* MgPtIn2 (Cmcm): r²SCAN spectral width of the hyperbolic regime 0.00 eV, average imaginary part of the interband relative permittivity (800–2500 nm) 30
* Sr2Ca (I4/mmm): r²SCAN spectral width of the hyperbolic regime 0.00 eV, average imaginary part of the interband relative permittivity (800–2500 nm) 24